monoclinic zirconia [P21/c, No. 14], substitutional Be on the Zr site, charge -1, spin 1/2, about C1 symmetry, nucleus: O with 3 Zr at 2.12 to 2.27 Å and 1 O at 2.19 Å, with the most spin by DD-PBE0 on HSE06 geometries (remark: this charge is never the stable one) => ¹⁷O isotropic hyperfine coupling constant -33.9 MHz, axial component of the ¹⁷O hyperfine tensor, (A∥ − A_iso)/2 -100 MHz, quadrupolar coupling constant χ of oxygen-17 -10.4 MHz, spin density integrated over the atom's Voronoi cell 0.640 electrons
Mo3Al [Pm-3n, No. 223], substitutional Pd on the Al site by PBEsol on r2SCAN geometries (remark: not checked against measurements) => Pd impurity formation energy, referenced to bulk Pd and bulk Al 1.23 eV
amorphous multicomponent oxide with In, Ga and Zn cations in a mole ratio of 1:3:6, Zn atom (neighbours O at 1.95, 2.11 and 2.23 Å; H at 1.73 Å; nearest metal Zn at 2.67 Å; 1.66 Å from the defect) at an O vacancy with one H 2.3 Å away (charge -1; as H on metal; the missing O was bonded to 1 Ga and 3 Zn; the metals nearest to the vacant site are Ga at 1.5 Å, Zn at 1.7 Å, Zn at 1.7 Å, Zn at 2.6 Å and In at 3.4 Å) by LAK ΔSCF on r2SCAN geometries (remark: not checked against measurements; a learned potential made the glass; metals trap two of the electrons, and in HSE06 such forms are almost never as stable as charge +1; without the cell's charged background, about 0.2 eV higher per unit of positive charge) => ΔEB(Zn 2p) with respect to the pristine-film Zn average 0.18 eV
orthorhombic-phase Hf0.5Zr0.5O2 with TiN(111) top and bottom electrodes, O atom (bonded to 2 Zr at 1.99 to 2.15 Å and 1 Ti at 2.09 Å; 3.0 Å from the defect's centre; 1.9 Å into the orthorhombic Hf0.5Zr0.5O2 from the electrode's outer plane that the polarization points towards) at interstitial H (1.8 Å into the orthorhombic Hf0.5Zr0.5O2 from the electrode's outer plane that the polarization points towards) in a stack by r2SCAN ΔSCF (remark: atoms' shifts narrowly missed their lab check; one small model of the interface; the stack's own moments are left out; the shift's zero is unsure by a few tenths of an eV) => O 1s core-level shift vs. the average line 3–5.5 Å from the metal in pristine orthorhombic Hf0.5Zr0.5O2 -0.99 eV
reaction Ir(cod)Cp(g) + 67/2 N2O(g) → Ir(s) + 12 CO2(g) + CO(g) + 67/2 N2(g) + 17/2 H2O(g), cod: 1,5-cyclooctadiene by ωB97M(2) with measured sublimation enthalpies (remark: the same calculation in ωB97M-V missed its lab check) => ΔH(298 K) of reaction -101.16 eV
atomic fluorine occupying a subsurface interstice of the stepped Mo(321) facet, fluorine overlayer of 10.8 atoms/nm² (6 per cell), most loosely bound atom at its most stable interstitial site 2.15–4.3 Å deep, others left adsorbed by BEEF-vdW on rescaled rev-vdW-DF2 geometries (remark: the same calculation in rev-vdW-DF2 missed its lab check on pure metals) => energy with respect to surface-adsorbed F 5.25 eV
α-cristobalite SiO2(101) with 4.9 Q³ silanols/nm², Hf atom (in C8H21HfN2S; bonded to 2 N and S, and to 2 O of the surface) of the adsorbed product of the step O-Hf(NEt2)3* + H2S → O-Hf(NEt2)2(SH)* + HNEt2 (earlier: Hf(NEt2)4 binds at O-H and loses NEt2 as HNEt2), coverage 0.61 × 10¹⁴ cm⁻² by HSE06 ΔSCF on r2SCAN+rVV10 geometries (remark: its lab check passed, but had no case like this; its calibration, in a metal, may not carry over; the product may have lower forms; less sure for a transition metal in a compound) => Hf 4f7/2 BE (vs. E_vac of the adsorbate-free surface, one-point calibration to experiment) 20.97 eV
reaction Sc(Me-amd)3* → Sc(CH3NC(CH3)NCH2)(Me-amd)2* + H* on Al/Sc-terminated Al3Sc(111) precovered with 6.9 CH3 per nm², 2.03 nm² cell, Me-amd: N,N'-dimethylacetamidinate by RPBE//rev-vdW-DF2 (remark: it binds differently on the clean surface) => coverage-induced shift of the transition-state energy from its clean-surface value, both relative to the gas phase 1.32 eV
gas-phase dissociation ScCl3(SMe2) → ScCl2(SMe2) + Cl by CCSD(T)//ωB97X-D3(BJ) (remark: not checked against measurements) => bond dissociation energy at 0 K 5.53 eV
Hf0.75Zr0.25O2 (polar orthorhombic Pca2₁) doped with Sc on 12.5% of the cation sublattice and charge-balanced by vacancies on 3.12% of O sites, stress-free, one Hf21Zr7Sc4O62 SQS, homogeneous ferroelectric reversal along the tetragonal-mediated path by r2SCAN+rVV10 => mean anion–cation relative displacement 0.464 Å, mean effective charge of an anion over its switching displacement -1.96 e
β-gallium oxide [C2/m, No. 12], pair made of substitutional Zn on the Ga site and substitutional Zn on the Ga site, charge -1, spin 1/2, on the Ga site with 4 O at a mean 1.84 Å and the Ga site with 4 O at a mean 1.84 Å, about Cs symmetry, nucleus: Zn with 4 O at 1.89 to 1.99 Å, part of the defect, 1.99 Å from the atom with the most spin, mean of 2 alike by r2SCAN on HSE06 geometries => ⁶⁷Zn quadrupolar coupling constant CQ 20.5 MHz, spin density integrated over the atom's Voronoi cell 0.013 electrons
amorphous Ga-Zn oxide (Ga:Zn = 1:1), O atom (bonded to 1 Ga and 3 Zn; 2.68 Å from the defect) at interstitial H (charge -1; as H on metal; nearest metals Zn at 1.6 Å, Zn at 1.7 Å, Ga at 2.8 Å, Ga at 3.3 Å and Zn at 3.4 Å) by r2SCAN (remark: not checked against measurements; a learned potential made the glass; usually not the lowest form at this charge; includes a lasting rearrangement of the glass; without the cell's charged background, about 0.2 eV higher per unit of positive charge; with the core hole its sign may differ) => O 1s XPS binding energy shift (initial-state approximation) referenced to the mean of all O sites in the defect-free film 0.21 eV, O 1s BE shift (initial state only, same atom, defective minus pristine) -0.23 eV